Computed values

With a mean-field microkinetic model on rev-vdW-DF2 (worse than guessing on published processes), we obtain for thermal ALD of TiSi on Si-terminated TiSi(210) (axes b < c < a) from TiCpCl3, then SiCl4, then H2 (doses: 10 Pa for 2 s then 100 Pa for 10 s then 100 Pa for 10 s, with 5 s purges) (remark: this model missed its lab check; the model has no sink for the precursor's carbon, so any that stays limits growth; some by-products' volatility is assumed; no growth of TiSi, with solid SiC favoured; that may be false, as this functional puts deposition too far uphill) a net Si growth per cycle (300 °C) of 0.015 atoms/nm² and a net Ti growth per cycle (300 °C) of 0.0073 atoms/nm².
Calculations on TiSi2 deposited by thermal ALD (TiBr4 pulse, then Si2Cl6 pulse, then H2 pulse) on Si/Ti-terminated C54-TiSi2(131) (axes a < b < c) (doses: 10 Pa for 2 s then 100 Pa for 10 s then 100 Pa for 10 s, with 5 s purges) with a mean-field microkinetic model on r2SCAN+rVV10//rev-vdW-DF2 (worse than guessing on published processes) (remark: this model missed its lab check; depends on steps whose barriers are unknown; no growth of TiSi2; that may be false, as this functional puts deposition too far uphill) yield a net Si growth per cycle (100 °C) of 0.00 atoms/nm², a net Ti growth per cycle (100 °C) of 0.00 atoms/nm², a net Si growth per cycle (200 °C) of 0.00 atoms/nm², a net Ti growth per cycle (200 °C) of 0.00 atoms/nm², a net Si growth per cycle (300 °C) of 0.013 atoms/nm² and a net Ti growth per cycle (300 °C) of 0.00 atoms/nm².